First-principles data

| formula | symmetry | case | method | remark | result | measured |
|---|---|---|---|---|---|---|
| GaAl2N2As | P3m1 | - | DFT (PBEsol) | - | density of states within about 0.2 eV of the Fermi level 0.179 states/eV per atom; shear modulus (Hill average) 45.43 GPa; Young's modulus (Hill average) 121.3 GPa; elastic constant C11 200.7 GPa; elastic constant C12 55.76 GPa; elastic constant C13 88.12 GPa | - |
| LiMnC2O6 | R32 | - | SCAN | - | density of states within about 0.2 eV of the Fermi level 0.446 states/eV per atom; spin polarisation near the Fermi level 100 %; largest spin moment on one atom 4.001 μB | - |
| InGa2N2Bi | P3m1 | - | LAK | - | density of states within about 0.2 eV of the Fermi level 0.180 states/eV per atom | - |
| Hg2In | I4/mmm | - | SCAN | - | density of states within about 0.2 eV of the Fermi level 0.336 states/eV per atom; mean Fermi velocity 13.18 10⁵ m/s | - |
| YScPb | I4/mmm | -2.25% biaxial strain in the (001) plane, other dimensions held | DFT-LDA | - | density of states within about 0.2 eV of the Fermi level 1.416 states/eV per atom | - |
| hcp Ti | - | under biaxial strain of +0.8% in the (0001) plane | r2SCAN meta-GGA | - | density of states within about 0.2 eV of the Fermi level 0.839 states/eV per atom; mean Fermi velocity 3.365 10⁵ m/s | - |
| Ti2CSe2 | I4/mmm | cell parameters taken from Ti2CS2 | rev-vdW-DF2 | - | density of states within about 0.2 eV of the Fermi level 0.508 states/eV per atom | - |
| Ge2Au2Te5 | P-3m1 | cell parameters taken from Ge2Sb2Te5 | optB88-vdW | doubtful | density of states within about 0.2 eV of the Fermi level 0.825 states/eV per atom | - |
| rock-salt SiC | Fm-3m | - | DFT-LDA | - | density of states within about 0.2 eV of the Fermi level 0.134 states/eV per atom; energy relative to the R3m structure 642.9 meV/atom | - |
| CdSiSeTe2 | R3m | -3.6% biaxial strain parallel to (0001), zero out-of-plane strain | PBE+rVV10L | doubtful: the k-mesh, or the interpolation on it, may be too coarse | density of states within about 0.2 eV of the Fermi level 0.431 states/eV per atom | - |
| Li2InSn | Fm-3m | at 8 GPa | DFT (PBEsol) | - | density of states within about 0.2 eV of the Fermi level 0.240 states/eV per atom | - |
| AgInSe2 | I4_1/amd | - | r2SCAN meta-GGA | - | density of states within about 0.2 eV of the Fermi level 0.223 states/eV per atom; energy relative to the I-42d structure 92.15 meV/atom | - |
| PdIrGe | P6_3/mmc | - | SCAN | - | density of states within about 0.2 eV of the Fermi level 0.522 states/eV per atom | - |
| Co2PdNi | P-6m2 | - | DFT (PBEsol) | - | density of states within about 0.2 eV of the Fermi level 1.073 states/eV per atom; mean Fermi velocity 3.028 10⁵ m/s; spin polarisation near the Fermi level -69.47 %; largest spin moment on one atom 1.872 μB | - |
| RuPt | P4/mmm | - | r²SCAN+rVV10 | - | density of states within about 0.2 eV of the Fermi level 1.321 states/eV per atom; mean Fermi velocity 5.064 10⁵ m/s | - |
| NiCuAl2 | P4/mmm | under biaxial strain of +2.4% in the (001) plane | PW91 | - | density of states within about 0.2 eV of the Fermi level 0.263 states/eV per atom; mean Fermi velocity 8.701 10⁵ m/s; energy relative to the unstrained cell 5.854 meV/atom; mean in-plane stress, positive in tension 2.765 GPa | - |
| PdTe2 | P-3m1 | -1% biaxial strain in the (0001) plane | DFT (PBE) | - | density of states within about 0.2 eV of the Fermi level 0.502 states/eV per atom; energy relative to the unstrained cell 1.914 meV/atom; mean in-plane stress, positive in tension -1.130 GPa | - |
| GaCoO3 | Pm-3m | cell parameters taken from InCoO3 | DFT-LDA | - | density of states within about 0.2 eV of the Fermi level 0.709 states/eV per atom; spin polarisation near the Fermi level -63.06 %; largest spin moment on one atom 1.352 μB | - |
| hexagonal BaVSe3 | P63/mmc | spins ferromagnetic | DFT (PBE) | - | density of states within about 0.2 eV of the Fermi level 0.769 states/eV per atom; spin polarisation near the Fermi level 69.69 %; largest spin moment on one atom 1.034 μB | - |
| Sn | Pm-3m | pressurized to 8 GPa | DFT (PBEsol) | - | density of states within about 0.2 eV of the Fermi level 0.495 states/eV per atom; mean Fermi velocity 13.97 10⁵ m/s | - |
| Ca2FeNbO6 | P4/mmm | - | DFT (PBE) | - | density of states within about 0.2 eV of the Fermi level 0.302 states/eV per atom; spin polarisation near the Fermi level -45.60 %; largest spin moment on one atom 2.803 μB | - |
| Zn4ZrP2Sb2 | P4/mmm | - | DFT-LDA | - | density of states within about 0.2 eV of the Fermi level 0.211 states/eV per atom | - |
| TaNb4N5 | P-6m2 | - | DFT (PBE) | - | density of states within about 0.2 eV of the Fermi level 0.092 states/eV per atom | - |
| InGa | Aem2 | +1.2% uniaxial deformation along [001] | r2SCAN meta-GGA | - | density of states within about 0.2 eV of the Fermi level 0.201 states/eV per atom; energy relative to the unstrained cell 0.562 meV/atom; uniaxial stress, positive in tension 0.756 GPa | - |
| CaPb3 | Pm-3m | - | DFT-LDA | doubtful | density of states within about 0.2 eV of the Fermi level 0.318 states/eV per atom; mean Fermi velocity 5.740 10⁵ m/s | - |
| SiSn | Pmm2 | - | DFT (PBEsol) | doubtful | density of states within about 0.2 eV of the Fermi level 0.072 states/eV per atom | - |
| CuAl2-type AgIn2 | - | under biaxial strain of +1.6% in the (001) plane | r2SCAN meta-GGA | doubtful: the k-mesh, or the interpolation on it, may be too coarse | density of states within about 0.2 eV of the Fermi level 0.395 states/eV per atom; energy relative to the unstrained cell 2.853 meV/atom; mean in-plane stress, positive in tension 0.864 GPa | - |
| InSbPAs | Pmm2 | - | PBEsol+D3(BJ) | - | density of states within about 0.2 eV of the Fermi level 0.295 states/eV per atom; mean Fermi velocity 7.353 10⁵ m/s | - |
| CuGaO2 | P3m1 | - | DFT (PBEsol) | - | density of states within about 0.2 eV of the Fermi level 0.418 states/eV per atom; mean Fermi velocity 1.255 10⁵ m/s; largest spin moment on one atom 0.068 μB; spin polarisation near the Fermi level -14.18 % | - |
| Sn2SiC | P-6m2 | - | DFT-LDA | - | density of states within about 0.2 eV of the Fermi level 0.400 states/eV per atom; mean Fermi velocity 3.770 10⁵ m/s | - |
| fluorite-type Al2Cu | Fm-3m | +1% biaxial strain in the (111) plane | DFT (PBEsol) | - | density of states within about 0.2 eV of the Fermi level 0.283 states/eV per atom; mean Fermi velocity 11.32 10⁵ m/s; energy relative to the unstrained cell 1.825 meV/atom; mean in-plane stress, positive in tension 2.075 GPa | - |
| Fe | Fm-3m | - | DFT (PBE) | doubtful | density of states within about 0.2 eV of the Fermi level 1.736 states/eV per atom; mean Fermi velocity 3.556 10⁵ m/s; shear modulus (Hill average) 173.6 GPa; Young's modulus (Hill average) 432.8 GPa; elastic constant C11 426.7 GPa; elastic constant C12 213.5 GPa | Fe (Im-3m): Young's modulus 210 GPa (99% Fe); Fe (bcc, Im-3m): shear modulus 81 GPa |